{"formula": "a-In–Ga–Zn–O with cation ratio In:Ga:Zn = 1:1:4", "case": "O atom (bonded to 1 Ga and 2 Zn; to 1 In, 1 Ga and 2 Zn without the defect; 3.46 Å from the defect) at an O vacancy (charge +2; the missing O was bonded to 1 In, 1 Ga and 2 Zn; nearest metals Zn at 2.1 Å, Zn at 2.3 Å, Ga at 2.3 Å, In at 2.6 Å and Ga at 2.9 Å)", "xc": "DFT (r2SCAN)", "remark": "not checked against measurements; a learned potential made the glass; without the cell's charged background, about 0.2 eV higher per unit of positive charge; with the core hole its sign may differ", "initial-state O 1s core-level binding energy shift relative to the O average in the defect-free film [eV]": 0.24, "initial-state O 1s core-level binding energy shift relative to the same atom in the defect-free structure [eV]": -0.07}
{"formula": "T-phase (P42/nmc) ZrO2 (100) film with 8 layers of metal ions and vacuum on both sides", "case": "indices based on a 3.6 × 3.6 × 5.2 Å unit cell, 2×1 in-plane supercell, no adsorbates", "xc": "r2SCAN+rVV10", "remark": "not checked against measurements; it may have no barrier to the lower form; only metastable", "mean cation–O bond length for 2-coordinate O on the lower-vacuum-level side [Å]": 2.06, "⟨q_Bader⟩ of O bound to 2 cations at the lower-E_vac surface [e]": -1.26, "mean cation–O bond length for 3-coordinate O on the lower-vacuum-level side [Å]": 2.17, "⟨q_Bader⟩ of O bound to 3 cations at the lower-E_vac surface [e]": -1.31}
{"formula": "the reaction SiClOCH3* → CH3O* + SiCl* on Si-terminated HfSi(210) (axes b < c < a)", "xc": "r2SCAN+rVV10//rev-vdW-DF2", "remark": "not checked against measurements", "ΔE_rxn (species adsorbed separately) [eV]": 0.07}
{"formula": "gaseous CrBr3", "case": "name: chromium tribromide", "xc": "binary-encounter-Bethe (BEB) theory on G0W0 levels//ωB97X-D3(BJ)", "remark": "not checked against measurements", "maximum total electron-impact ionization cross section [Å²]": 15.7, "electron energy at the ionization cross section maximum [eV]": 67}
{"formula": "gas-phase dissociation YCp2Br⁻ → YCp2 + Br⁻", "xc": "ωB97M-V//ωB97X-D3(BJ)", "remark": "not checked against measurements", "fragmentation energy at 0 K [eV]": 2.18}
{"formula": "a-InZnO (In:Zn = 1:2)", "case": "In atom (bonded to 5 O at 2.04 to 2.28 Å), melt-quench model no. 5, without defects", "xc": "LAK on r2SCAN geometries", "remark": "such values missed their lab check, which had only other elements; a learned potential made the glass; the sign means little, as η is near 1", "¹¹⁵In NMR quadrupolar coupling parameter C_Q [MHz]": -284}
{"formula": "amorphous SiO2 of ordinary density, built by bond switching", "case": "one HCl molecule, at one cell's lowest site, centred 3.26 Å from the nearest atom of the undisturbed glass, closest contact H to O 2.01 Å", "xc": "rev-vdW-DF2 on r2SCAN+rVV10 geometries", "remark": "not checked against measurements; the glass is a bond-switching model", "gas insertion energy E_ins (w.r.t. the free gas, negative for binding) [eV]": -0.44}
{"formula": "second transition state in the aqueous cleavage of the Ge-O bond of Ge(OH)3-OSiH3 (a cluster model of SiGe's oxide) by H3PO4", "case": "no further explicit waters, etchant at 1 mol/L, associative path; at this point: Ge-O breaks", "xc": "B3LYP-D4/C-PCM", "Ge–O distance to the leaving group [Å]": 2.656, "absolute value of the imaginary frequency [cm-1]": 47}
{"formula": "reaction Ru(C6H6)(chd)* → Ru(cyclo[CH2CHCHCHCHCH])(C6H6)* + H* on Ru(10-15) precovered with 5.9 O per nm²", "case": "1.69 nm² cell, chd: 1,3-cyclohexadiene", "xc": "optB88-vdW//rev-vdW-DF2", "remark": "the same calculation in rev-vdW-DF2 missed its lab check on clean surfaces' barriers; the barrier may be far too high, as the path may not begin at the reactant's lowest pose; the layer rearranges into a higher form than its reference, and a lower one may exist; the search may have missed a lower arrangement of the layer; the barrier may be too low, as DFT didn't follow the whole path; the clean surface's value is doubtful", "ΔEa,app (covered − clean), with gas-phase reference states [eV]": 0.70}
{"formula": "GaN (gallium mononitride)", "case": "Ca replacing Ga neighboring As replacing N (Ca_Ga–As_N), defect charge 0, electron spin 1/2, point symmetry close to C_3v", "xc": "r2SCAN on HSE06 geometries", "spin population summed over all As atoms [electrons]": 0.56, "spin population summed over all Ca atoms [electrons]": 0.09, "spin population summed over all Ga atoms [electrons]": 0.03, "spin population summed over all N atoms [electrons]": 0.32}
{"formula": "HfZrO4 (hafnium zirconate)", "sg": "Pc", "case": "W replacing Hf neighboring Al replacing Zr (W_Hf–Al_Zr), polar orthorhombic phase, Hf and Zr in alternate (001) planes, charge -2, spin 3/2, about C1 symmetry, nucleus: O with 1 Hf at 2.10 Å, 1 W at 2.10 Å and 1 Zr at 2.11 Å, 2.1 Å from the atom with the most spin", "xc": "hybrid DFT (HSE06)", "remark": "the sign means little, as η is near 1", "¹⁷O CQ [MHz]": -2.21, "asymmetry of the EFG tensor": 0.90}
{"formula": "polar Pca2_1 HfO2(001) slab between the Ti faces of two TiN(111) electrodes shorted together", "case": "8 cation planes thick, rock-salt TiN strained to fit the film, abrupt single-domain model, polarization counted from cubic fluorite, with 1/2 O removed and 1/2 F added for each outermost cation at its top interface, polarized away from the top interface", "xc": "TASK on r2SCAN+rVV10 geometries", "remark": "not checked against measurements", "top-interface n-type SBH change from its stoichiometric value [eV]": 0.19}
{"formula": "monoclinic hafnium(IV) oxide", "sg": "P21/c", "case": "Sn replacing Hf neighboring La replacing Hf (Sn_Hf–La_Hf), charge 0, spin 1/2, about C1 symmetry, nucleus: Hf with 7 O at 2.02 to 2.30 Å, 2.16 Å from the atom with the most spin", "xc": "PBEsol on HSE06 geometries", "Voronoi spin population of the atom [electrons]": 0.000}
{"formula": "bare Al(111) slab", "case": "surface Al atom (bonded to 9 Al, and to Pt of the adsorbate; 0.2 Å above the adsorbate-free surface's top heavy atom) beside reacted Pt(MeCp)Me3 (split into C3H9Pt (on Al) and C6H7 (on Al)), 0.91 nm⁻² coverage", "xc": "r2SCAN ΔSCF on r2SCAN+rVV10 geometries", "remark": "its lab check passed, but had no case like this; other products may be lower", "binding energy of the Al 2p3/2 photoemission line (zero at the Fermi level, calibrated using one measured line) [eV]": 73.11, "XPS chemical shift of Al 2p3/2 from the substrate component [eV]": 0.45, "initial-state Al 2p3/2 chemical shift referenced to the substrate signal [eV]": 0.46, "core-hole screening contribution to the Al 2p3/2 BE shift relative to the substrate signal [eV]": -0.01}
{"formula": "gas-phase protolysis YCp3 + CH3OH → Y(CH3O)Cp2 + CpH", "xc": "ωB97X-D3(BJ)", "first reactant's reacting Y–C bond length [Å]": 2.64, "Mayer bond order in reactant 1 of the Y–C bond involved in the reaction": 1.49, "Hirshfeld charge of Y in the first reactant [e]": 0.56, "internuclear distance of the reacting H–O bond in the second reactant [Å]": 0.96, "Mayer bond index for the H-O bond that reacts in the second reactant": 0.98}
{"formula": "vapor-phase conversion of WOF4 and SiH3 into WOF3 and SiH3F by an abstraction mechanism", "xc": "ωB97X-D3(BJ)", "first reactant's reacting W–F bond length [Å]": 1.85, "Mayer bond order in reactant 1 of the W–F bond involved in the reaction": 1.02, "Hirshfeld charge of W in the first reactant [e]": 1.01}